DFT results

Compound & System & Functional & Dissolution energy of antimony [eV] & Enthalpy of dissolution per Sb atom at saturation [eV] & Volume change per Sb solute atom [Å³] & ΔH_sol(saturation) − ΔH_sol(elemental reference) [eV] \\
\hline
B31 nickel monosilicide & Sb at infinite dilution & r²SCAN & 1.35 & 1.35 & 10.0 & 0.00 \\